PET-MAD (a learned potential) predicts that the Cu Σ11(332) grain boundary with C at interstitial site 1 and S substituted at the loose site has a segregation energy per defect of 0.0801 eV, a boundary energy γ of 0.854 J/m² and an excess volume ΔV/A of 0.923 Å.
r2SCAN (our DFT code, relaxing) predicts that a (11-22) Ru GB with S solute in interstitial void 2 has a segregation energy per defect of 0.0778 eV, a boundary energy γ of 0.844 J/m² and an excess volume ΔV/A of 0.867 Å.
PET-MAD (a learned potential) gives the Σ5(310) boundary of molybdenum with its most spacious atomic site left vacant a segregation energy per defect of -2.64 eV, a boundary energy γ of 1.64 J/m² and an excess volume ΔV/A of 0.205 Å.
PET-MAD (a learned potential) gives the C-doped Ru (10-12) GB (substitutional, tight site) a segregation energy per defect of -0.431 eV, a boundary energy γ of 0.336 J/m² and an excess volume ΔV/A of 0.422 Å.
PET-MAD (a learned potential) gives a Σ5(310) molybdenum grain boundary with oxygen segregated to interstitial site 2 and sulfur to the compressed substitutional site a segregation energy per defect of -2.36 eV and an excess volume ΔV/A of 1.11 Å.
r2SCAN meta-GGA predicts that the O–C co-doped Σ13(510) boundary of molybdenum (O in interstice 1, C in interstice 3) has a segregation energy per defect of -1.59 eV, a boundary energy γ of -0.0621 J/m², an excess volume ΔV/A of 0.719 Å and a RA product of 1.111 fΩ m².
r2SCAN meta-GGA gives a Σ11(113) GB in Mo with interstitial C at site 1 a segregation energy per defect of -2.84 eV, a boundary energy γ of 0.662 J/m², an excess volume ΔV/A of 0.352 Å and a RA product of 0.8811 fΩ m².
PET-MAD (a learned potential) gives the Ru (10-14) GB with O at interstitial site 1 and at the large- and small-volume substitutional sites a segregation energy per defect of -1.61 eV, a boundary energy γ of -1.24 J/m² and an excess volume ΔV/A of 1.30 Å.
LDA (Quantum ESPRESSO, on a learned potential's structure) gives a Σ11(113) GB in Ir with interstitial H at site 1 a segregation energy per defect of -0.352 eV and a boundary energy γ of 0.187 J/m².
PET-MAD (a learned potential, grain ang: 18, relaxed ang: 12) gives the Cu Σ11(113) grain boundary with O at interstitial sites 1 and 2 a segregation energy per defect of -0.7 eV, a boundary energy γ of -1.77 J/m² and an excess volume ΔV/A of 1.69 Å.
PET-MAD (a learned potential) predicts that a Σ7 twist (111) grain boundary in Cu with its tight atom taken out, in a 2-fold cell has a segregation energy per defect of 0.0521 eV, a boundary energy γ of 0.613 J/m² and an excess volume ΔV/A of 0.228 Å.
PET-MAD (a learned potential) gives a Σ19(331) CSL boundary in Ir with Si solute in interstitial void 1 a segregation energy per defect of -1.03 eV, a boundary energy γ of 0.287 J/m² and an excess volume ΔV/A of 0.794 Å.